| Crystal | Space group | Case | Functional | Result |
|---|---|---|---|---|
| BaBF5 | Pmn21 | +1.5% (001) biaxial strain | DFT-PBEsol | strain energy 1.137 meV atom⁻¹; mean biaxial stress (tension positive) 1.227 GPa |
| SnO2 | Fd-3m | under +4.5% shear between [110] and [001] | rigid-ion Morse (force field) | strain energy 7.042 meV atom⁻¹; τ 3.308 GPa |